First-principles data

Formula, System, Theory, Remark, Result
the reaction Ir(EtCp)(cod)* → Ir(cyclo[CCH2CH2CHCHCH2CH2CH])(EtCp)* + H* on Ir(111) precovered with 5.0 O per nm², "1.61 nm² cell, cod: 1,5-cyclooctadiene", harmonic transition-state theory on r²SCAN+rVV10//rev-vdW-DF2, "the same calculation in rev-vdW-DF2 missed its lab check on clean surfaces' barriers; the barrier may be too high, as the path starts above the reactants' lowest state; any barrier to entering the layer is left out; may be too fast, as any rise to the separated fragments isn't counted", "log10 of the reactive sticking coefficient at 300 °C, neglecting site blocking by the layer 0.0"
elementary reaction Si2H6* → SiH3SiH2* + H* on the Si-terminated (111) surface of C54-phase TiSi2 at a preadsorbed Cl coverage of 10.3 nm⁻², supercell area of 1.36 nm², harmonic transition-state theory on r²SCAN+rVV10//rev-vdW-DF2, "the same calculation in rev-vdW-DF2 missed its lab check on clean surfaces' barriers; the layer has a lower arrangement that the search missed; the barrier may be too high, as the path starts above the reactants' lowest state; the surface itself rearranges; counts from the reactant's rearranged layer; the top may be too high, as its layer is in a higher form than the reactant's; may include a further rebuilding of the surface", "log10 of the reactive sticking coefficient at 300 °C, neglecting site blocking by the layer -15.4"
Rh(CH2CHCH2)3* → Rh(CH2CHCH2)2* + CH2CHCH2* on NH-precovered Rh(111) (3.8 NH/nm²), supercell area of 1.57 nm², harmonic transition-state theory on r²SCAN+rVV10//rev-vdW-DF2, "the same calculation in rev-vdW-DF2 missed its lab check on clean surfaces' barriers; any barrier to entering the layer is left out; only an estimate, as no saddle converged; the slab's lower magnetic state isn't used; may be too fast, as any rise to the separated fragments isn't counted", "log10 of the reactive sticking coefficient at 300 °C, neglecting site blocking by the layer 0.0"
reaction Ru(acac)3* → Ru(CH3C(O)CC(CH3)O)(acac)2* + H* on Al-terminated RuAl(100) precovered with 1.2 acac per nm², "1.61 nm² cell, acac: acetylacetonate", harmonic transition-state theory on rev-vdW-DF2, "this method missed its lab check on clean surfaces' barriers; the barrier may be too high, as the path starts above the reactants' lowest state; any barrier to entering the layer is left out; may be too fast, as any rise to the separated fragments isn't counted", "log10 of the reactive sticking coefficient at 300 °C, neglecting site blocking by the layer 0.0"
the reaction Co(CO)3(NO)* → Co(CO)3* + NO* on Co(0001), -, harmonic transition-state theory on RPBE//rev-vdW-DF2, it probably has a faster way to split, log10 of the probability of reaction per surface impingement from the gas at 300 °C -1.7
Br–H bond scission in adsorbed HBr on Mo(110) with a Br precoverage of 3.6 × 10^14 cm⁻², supercell area of 1.12 nm², harmonic transition-state theory on r²SCAN+rVV10//rev-vdW-DF2, the same calculation in rev-vdW-DF2 missed its lab check on clean surfaces' barriers; any barrier to entering the layer is left out; the saddle is mainly another motion than the bond's breaking, "log10 of the reactive sticking coefficient at 300 °C, neglecting site blocking by the layer 0.0"
the reaction CH3CH(CH3)OH* → CH3CH(CH2)OH* + H* on Ru(0001) precovered with 1.9 (EtCp) per nm², 1.59 nm² cell, harmonic transition-state theory on RPBE//rev-vdW-DF2, "any barrier to entering the layer is left out; may be too fast, as any rise to the separated fragments isn't counted", "log10 of the reactive sticking coefficient at 300 °C, neglecting site blocking by the layer -20.9"
amidinate ligand loss from adsorbed Al(iPr-amd)I2 to give AlI2* and iPr-amd* on the mixed Al–Co termination of CoAl(110), "iPr-amd: N,N'-diisopropylacetamidinate", harmonic transition-state theory on optB88-vdW//rev-vdW-DF2, "the same calculation in rev-vdW-DF2 missed its lab check on barriers; only an estimate, as no saddle converged; further bonds break past the saddle", log10 of the probability of reaction per surface impingement from the gas at 300 °C -8.4
reaction Cu(acac)2* → Cu(CH3C(O)CHC(CH2)O)(acac)* + H* on Al-terminated θ-CuAl2(001) precovered with 3.8 CH3 per nm², "1.83 nm² cell, acac: acetylacetonate", harmonic transition-state theory on r²SCAN+rVV10//rev-vdW-DF2, "the same calculation in rev-vdW-DF2 missed its lab check on clean surfaces' barriers; the surface itself rearranges; the search may have missed a lower arrangement of the layer; may be too fast, as any rise to the separated fragments isn't counted", "log10 of the reactive sticking coefficient at 300 °C, neglecting site blocking by the layer 0.0"
the reaction Al(CH3)2Cl* → Al(CH3)2* + Cl* on Al-terminated γ-TiAl(110) precovered with 8.8 Cl per nm², 1.37 nm² cell, harmonic transition-state theory on optB88-vdW//rev-vdW-DF2, "the same calculation in rev-vdW-DF2 missed its lab check on clean surfaces' barriers; the barrier may be far too high, as the path may not begin at the reactant's lowest pose; the surface itself rearranges; counts from the reactant's rearranged layer; the search may have missed a lower arrangement of the layer; may include a further rebuilding of the surface; the layer is metastable; getting through the layer probably has a higher barrier; may be too fast, as any rise to the separated fragments isn't counted", "log10 of the reactive sticking coefficient at 300 °C, neglecting site blocking by the layer -15.4"
reaction RhCl3* → RhCl2* + Cl* on Si-terminated MnP-type RhSi(011) (axes b < a < c) precovered with 3.8 N(CH3)2 per nm², supercell area of 1.58 nm², harmonic transition-state theory on rev-vdW-DF2, "this method missed its lab check on clean surfaces' barriers; the layer rearranges into a higher form than its reference, and a lower one may exist; may be too fast, as any rise to the separated fragments isn't counted", "log10 of the reactive sticking coefficient at 300 °C, neglecting site blocking by the layer 0.0"
the reaction N2* → 2 N* on Si-terminated tetragonal MoSi2(112) precovered with 9.7 N per nm², 1.24 nm² cell, harmonic transition-state theory on rev-vdW-DF2, this method missed its lab check on clean surfaces' barriers; the layer has a lower arrangement that the search missed; the surface itself rearranges; may include a further rebuilding of the surface, "log10 of the reactive sticking coefficient at 300 °C, neglecting site blocking by the layer -10.1"
the reaction Ni(CO)4* → Ni(CO)3* + CO* on Al/Ni-terminated NiAl(110) precovered with 12.8 Al per nm², 0.94 nm² cell, harmonic transition-state theory on r²SCAN+rVV10//rev-vdW-DF2, "the same calculation in rev-vdW-DF2 missed its lab check on clean surfaces' barriers; the saddle has no imaginary mode on a rigid slab; the surface itself rearranges; may be too fast, as any rise to the separated fragments isn't counted", log10 of the probability of reaction per surface impingement from the gas at 300 °C -5.4
splitting of surface-bound SiH2Cl2 into surface-bound SiHCl2 and H on the Co/Si-terminated (100) face of CoSi already carrying 20.5 adsorbed cobalt atoms per square nanometer, supercell area of 1.17 nm², harmonic transition-state theory on optB88-vdW//rev-vdW-DF2, the same calculation in rev-vdW-DF2 missed its lab check on clean surfaces' barriers; the saddle is mainly another motion than the bond's breaking; further bonds break past the saddle, log10 of the probability of reaction per surface impingement from the gas at 300 °C 0.0
surface reaction AlH2(CH2CHCH2)_ads → AlH2_ads + CH2CHCH2_ads at the Al/Ir-terminated (110) surface of IrAl, -, harmonic transition-state theory on rev-vdW-DF2, "this method missed its lab check on barriers; the barrier may be far too high, as the path may not begin at the reactant's lowest pose; an earlier saddle may be higher", log10 of the probability of reaction per surface impingement from the gas at 300 °C 0.0